crystal  space group  theory  net spin moment [μ_B/atom]
CoAgAl2  P4/mmm  GGA-PBEsol  0.13